DFT results

amorphous In-Ga-O with In:Ga = 2:1, nearest metal to an H on metal at interstitial H (charge -1) / LAK ΔSCF on r2SCAN geometries (remark: not checked against measurements; a learned potential made the glass; some sites include a lasting rearrangement of the glass; most sites probably have a lower form) / scatter (1σ) of the core-level In 3d binding-energy shift (over 6 sites where that is In): 0.40 eV